Computed values

Calculations on Cu₂MgO₄ (#63) with r2SCAN yield a mean Bader atomic volume of copper of 7.5 Å3, a mean Bader atomic volume of magnesium of 4.7 Å3 and a mean Bader atomic volume of oxygen of 11.1 Å3.